compound & case & theory & remark & transition-state level on the energy profile, with the gas-phase reactant as zero [eV] \\
\hline
MoF$_{6}$(ads) → MoF$_{5}$(ads) + F(ads) on Mo(110) at an O precoverage of 10.7 nm⁻² & A = 1.12 nm² & rev-vdW-DF2 & this method missed its lab check on clean surfaces' barriers; the layer has a lower arrangement that the search missed; the layer rearranges into a higher form than its reference, and a lower one may exist; any barrier to entering the layer is left out & -1.04 \\
transfer of one oxygen atom from HCOOH* to the surface, leaving CHOH*, on Ir(211) initially covered with 1.6 Cp rings/nm² & A = 1.82 nm² & rev-vdW-DF2 & this method missed its lab check on clean surfaces' barriers; any barrier to entering the layer is left out & -0.44 \\
dissociation of adsorbed Ru(1,3-cyclohexadiene)(CO)$_{3}$ into Ru(cyclo[CH$_{2}$CHCHCHCHCH])(CO)$_{3}$* and H* over Ru(10-15) at a precoverage of 5.9 CO per nm² & 1.69 nm² cell, chd: 1,3-cyclohexadiene & rev-vdW-DF2 & this method missed its lab check on clean surfaces' barriers; the barrier may be far too high, as the path may not begin at the reactant's lowest pose; any barrier to entering the layer is left out & -2.24 \\